First-principles data

boron-doped TiO2 in the rutile phase (3 B replacing Ti, 1 B interstitial, 12-f.u. cell), lowest arrangement found, stress-free, space group P1 by r²SCAN+rVV10 (remark: not checked against measurements; the rutile cell is partly reconstructed; the rutile cell can't hold a distortion that may lower it) => effective coordination number of B 3.2, largest displacement of O from its ideal site 0.49 Å